{"formula": "wurtzite GaN", "sg": "P6₃mc", "case": "V_N-Sc_Ga, charge +2, spin 1/2, about Cs symmetry, nucleus: Sc with 3 N at 2.02 to 2.05 Å, part of the defect and with the most spin", "xc": "r2SCAN on HSE06 geometries", "remark": "transition-metal guests' couplings missed their lab check", "Fermi contact hyperfine coupling of ⁴⁵Sc [MHz]": 176, "axial ⁴⁵Sc HFC parameter b (A_∥ = A_iso + 2b) [MHz]": 18.5}
{"formula": "Zr at the coincidence-site interface formed by Mo(110) and 3C-SiC(111) with Si termination", "case": "A = 0.84 nm² per solute, coincidence lattice of 6:5 surface meshes, azimuthal rotation 19.5°, SiC strained by 2.3% and 0.2%", "xc": "r2SCAN meta-GGA", "remark": "not checked against measurements; an idealized interface, with no sites tried inside the SiC", "free-surface segregation energy of a solute from a substitutional site in bulk Mo to the Mo fracture surface (negative if bound) [eV]": -1.07}
{"formula": "gaseous Ti(SiMe3)Cl3", "case": "name: trichloro(trimethylsilyl)titanium", "xc": "binary-encounter-Bethe (BEB) theory on G0W0 levels//ωB97X-D3(BJ)", "remark": "not checked against measurements", "total ionization cross section at an incident electron energy of 70 eV [Å²]": 27.0, "total ionization cross section at an incident electron energy of 100 eV [Å²]": 25.9, "total ionization cross section at an incident electron energy of 200 eV [Å²]": 20.1, "total ionization cross section at an incident electron energy of 500 eV [Å²]": 11.5, "total ionization cross section at an incident electron energy of 1000 eV [Å²]": 6.94}
{"formula": "Si(100)-(2×1), with one Br on each dimer atom", "case": "etch step (*Si)2(*SiBr)SiBr + H2O(g) → (*Si)2(*SiBr)Si(OH) + HBr(g) (H2O replacing Br), 1.18 nm² cell", "xc": "RPBE//r2SCAN+rVV10", "remark": "r2SCAN+rVV10 missed its lab check on barriers; a higher saddle may lie on the way; the saddle covers only a later part of the step; the saddle may be that of another motion", "reaction barrier measured from the adsorbed initial state [eV]": 0.77, "transition-state energy minus the sum of the isolated reactant energies [eV]": 1.18, "overall activation energy (maximum energy rise from any state to any later state, desorption included) [eV]": 1.18}
{"formula": "GaP", "case": "Tc dopant on a Ga site, charge -1, spin 1/2, about C3v symmetry, nucleus: Ga with 4 P at 2.34 to 2.36 Å, 3.79 Å from the atom with the most spin, mean of 3 alike", "xc": "HSE06 hybrid DFT", "remark": "rough, as it's sensitive to the k-mesh; the isotropic part lacks core polarization", "Fermi contact term for ⁶⁹Ga [MHz]": -27.0, "⁶⁹Ga anisotropic hyperfine parameter b (A∥ = a + 2b) [MHz]": -1.75}
{"formula": "Si₀.₅Ge₀.₅(100) slab with one Si-bound OH and one Ge-bound H per dimer, alternating between the two sides of the row", "case": "C atom (in C4H10Al; bonded to 2 H, C and Al; one of 2 alike) of reacted AlEt3 (split into C4H11AlO (with OH from the slab, with no bond to the surface) and C2H5 (on Si)), adsorbed at an areal density of 0.82/nm²", "xc": "r2SCAN+rVV10", "remark": "one random arrangement of the alloy; other products may be lower", "C–H bond length [Å]": 1.10, "bonded C–C distance [Å]": 1.54, "C–Al bond length [Å]": 1.95, "vertical distance above the highest heavy atom of the adsorbate-free surface [Å]": 2.6}
{"formula": "rhombohedral YOF", "sg": "R-3m", "case": "Si on F's site", "xc": "r2SCAN with HSE06 band edges", "remark": "the host's gap may be too narrow", "acceptor level (0/−1) below E_c [eV]": 1.74, "double acceptor level (−1/−2) below E_c [eV]": 1.43}
{"formula": "2D NbOBr₂ (monolayer, NbOI₂ prototype)", "case": "at +2% strain along the metal-oxygen chain axis with the other axis held, in a form with the cell's two metals shifted opposite ways, on the polar form's lattice", "xc": "DFT (PBEsol)", "remark": "not checked against measurements", "relative energy (polar phase set to zero) [meV per 8-atom cell]": 14.10}